## benitoite-type BaTiSi3O9(0001) on an antifluorite Na2O(111) substrate
r2SCAN+rVV10 results
work of separation: 0.548 J/m²
shortest distance across: 2.28 Å
interface dipole: 2.48 eV

## tetragonal Pt2Si(112) on a rhombohedral AlF3(10-14) substrate, fit 3
r2SCAN+rVV10 results
shortest distance across: 1.80 Å
interface dipole: -2.04 eV

## F-43m ScPdSb(100) on F-43m ZnTe(100), fit 2
r2SCAN+rVV10 results
work of separation: 1.54 J/m²
shortest distance across: 2.69 Å
interface dipole: -0.393 eV

## Fm-3m K2S(110) on P3221 SiO2(10-10)
r2SCAN+rVV10 results
shortest distance across: 2.04 Å